Calculated properties

PbPtSr [#198] by PET-OMat-S (machine-learned potential) => shear modulus (Hill average) 14.04 GPa, Young's modulus (Hill average) 37.87 GPa, elastic constant C11 66.88 GPa, elastic constant C12 29.10 GPa, elastic constant C44 11.49 GPa, Poisson's ratio (Hill average) 0.349
Mn4Co2SiGe [P-4m2] by PET-OMat-S (machine-learned potential) (remark: without LO-TO splitting) => top optical phonon 334 cm⁻¹
C<sub>26</sub>H<sub>26</sub>Br<sub>2</sub>N<sub>2</sub>O<sub>3</sub> [#2] by r²SCAN+D3(BJ) => volume 10.3 Å³ per atom
AlCoIrTi [#93], with the lattice vectors of TiCoNiAl by PBEsol => transverse speed of sound in a polycrystal 2.836 km/s, elastic Debye temperature 412.4 K